Simulation summary

Q: What does PBEsol give for γ-CuBr (-1% biaxial strain in the (111) plane)?
A: The lowest optical phonon at the zone centre (negative if imaginary) is 150.2 cm⁻¹.

Task: estimate the PBEsol result for NbHf2TaGe4 in Pmmm (+2.4% biaxial strain in the (001) plane).
Answer: lattice constant a 3.838 Å, lattice constant b 4.940 Å, lattice constant c 7.479 Å, density 10.79 g/cm³, mean distance to the nearest neighbour 2.664 Å and shortest distance from Ge to its first shell of neighbours 2.647 Å

Q: What does PBE give for FeMn in P4/mmm (remark: doubtful; without LO-TO splitting)?
A: The highest zone-center phonon frequency is 169 cm⁻¹.

Task: estimate the WC result for Ta5HfC6 in P-3m1.
Answer: calculated band gap 0.00 eV

Q: What does PET-OMat-S (machine-learned potential) give for Al3Cu2Ag in P2/m?
A: The volume is 14.6 Å³ per atom.

Q: What does PBE+D3(BJ) give for ReMoS4 in P-6m2 (at 2 GPa)?
A: The lattice constant a is 3.117 Å, the lattice constant c is 11.72 Å, the density is 6.907 g/cm³, the mean distance to the nearest neighbour is 2.393 Å, the shortest distance from Re to its first shell of neighbours is 2.394 Å and the longest distance from Re to its first shell of neighbours is 2.394 Å.

Task: estimate the LAK result for ZrPbO3 in Amm2.
Answer: mean electron effective mass 0.37 electron masses

Task: estimate the PBE result for MoRuSiGe in Pmm2.
Answer: lattice constant a 3.023 Å, lattice constant b 4.303 Å, lattice constant c 12.97 Å, density 8.791 g/cm³ and mean distance to the nearest neighbour 2.579 Å

Task: estimate the PBE result for Sn2Cd3Mg3O8 in Pmm2.
Answer: density 6.115 g/cm³, mean distance to the nearest neighbour 2.186 Å, lattice constant a 3.304 Å, lattice constant b 9.230 Å, lattice constant c 6.907 Å and mean distance from the Sn site to its 6 nearest neighbours 2.409 Å

Task: estimate the PBE+D3(BJ) result for InGa2AlAs4 in P-4m2.
Answer: volume 24.4 Å³ per atom

Q: What does r²SCAN give for TiCuLa2S6 in Fm-3m?
A: The density of states within about 0.2 eV of the Fermi level is 0.298 states/eV per atom.

Task: estimate the HSE06 result for TiSi2O6 in C222.
Answer: calculated band gap 5.85 eV

Q: What does PBEsol give for Al2CuNi in R3m?
A: The density of states within about 0.2 eV of the Fermi level is 0.465 states/eV per atom.

Task: estimate the PBE result for double perovskite TiLa2MgO6 (at 12 GPa).
Answer: longest distance from O to its first shell of neighbours 2.023 Å and change in volume -6.971 %

Task: estimate the PBE+D3(BJ) result for AlB5N6 in P-6m2.
Answer: lattice constant a 2.644 Å, lattice constant c 19.67 Å, density 2.302 g/cm³ and mean distance to the nearest neighbour 1.527 Å

Q: What does MACE-MPA-0 (machine-learned potential) give for Ta5P6 in P63/mcm (+2.25% biaxial strain in the (10-10) plane)?
A: The energy relative to the unstrained cell is 11.07 meV/atom and the mean in-plane stress, positive in tension is 4.672 GPa.

Task: estimate the LDA result for Sn4Ni3Pd in Pm.
Answer: volume 16.5 Å³ per atom

Q: What does PBE+D3 give for InGaSe2 in P-6m2?
A: The formation energy is -0.58 eV per atom.

Q: What does PBE+U give for Ta2AgCuO6 in R32?
A: The mean electron effective mass is 0.64 electron masses.

Q: What does PBE give for GeSi5N8 in I-4 (-3% biaxial strain in the (001) plane)?
A: The strain normal to the (001) plane is 3.280 %.

Q: What does PBEsol give for chalcopyrite MgSiP2 in I-42d (remark: without LO-TO splitting)?
A: The highest zone-center phonon frequency is 480 cm⁻¹.

Q: What does PBE give for Hf3LaCaLiO9 in P3m1?
A: The lattice constant a is 5.776 Å, the lattice constant c is 7.284 Å, the density is 6.828 g/cm³ and the mean distance to the nearest neighbour is 2.078 Å.

Q: What does PBE give for Rb4Co7Ge2 in R-3m?
A: The volume is 24.8 Å³ per atom.

Q: What does PBEsol give for In2GaP3 in Imm2 (-1.6% uniaxial strain along [010])?
A: The lowest optical phonon at the zone centre (negative if imaginary) is 65.45 cm⁻¹.